DFT results

Q: What does DFT-HSE06 give for SrTaNO2 in Ima2 (-4.5% biaxial strain in the (001) plane)?
A: The lattice parameter a is 5.453 angstrom, the b is 5.478 angstrom, the lattice parameter c is 8.494 angstrom, the ρ is 8.234 g/cc, the average nearest-neighbor distance is 2.045 angstrom and the smallest first-neighbour distance of strontium is 2.479 angstrom.

Q: What does PBEsol+DMFT give for Mn3Si in Fm-3m (-0.5% biaxial strain in the (001) plane)?
A: The highest long-lived on-site d-electron moment in the paramagnetic (PM) phase is 2.184 μ_B and the largest instantaneous d-electron local moment is 2.674 μ_B.